First-principles data

SrCu2SiTe4 (I222) by r2SCAN meta-GGA → frequency of the lowest Γ-point optical mode (negative values denote imaginary frequencies) -46.79 cm-1